[DFT (PBE)] gersdorffite-Pca21 (NiAsS): ΔEf = -0.3 eV atom⁻¹